{"compound": "monoclinic erbium ruthenium carbide (Er10Ru10C19)", "space_group": "Cm, No. 8", "method": "r2SCAN", "mean ε2 over 800–2500 nm (interband only, no Drude term)": 15}
{"compound": "monoclinic Cu5Au6Al intermetallic", "space_group": "P2/m, No. 10", "method": "r2SCAN", "mean ε2 over 800–2500 nm (interband only, no Drude term)": 27}
{"compound": "monoclinic manganese chromium sulfide (MnCrS4)", "space_group": "P2/m, No. 10", "method": "r²SCAN+rVV10", "mean ε2 over 800–2500 nm (interband only, no Drude term)": 12}
{"compound": "Sc6Ni5Al", "space_group": "Cmmm", "method": "r2SCAN", "mean ε2 over 800–2500 nm (interband only, no Drude term)": 21}